Calculated properties

## (001)-oriented freestanding β-Ga₂O₃ (C2/m) film 6 cation layers thick, indexed on a 12.2 × 3.0 × 5.8 Å cell, 2×1 cell, with 2 × (O replaced by 2 F) on each face per 37 Å² cell
r2SCAN+rVV10 results
remark: not checked against measurements
σ_surf along the 6.08 Å cell vector (tension-positive convention): -0.32 N/m
surface stress f⊥ (perpendicular to the 6.08 Å cell edge, positive for tension): 0.44 N/m
absolute off-diagonal component of the surface stress tensor, with one axis along the 6.08 Å cell edge: 0.00 N/m